zinc-blende aluminum phosphide, La replacing Al, uncharged by r2SCAN => nearest-neighbor La–P distance (4 P atoms) 2.76 Å, k_stretch(La–P) for the 4 nearest P atoms 6.9 eV/Å²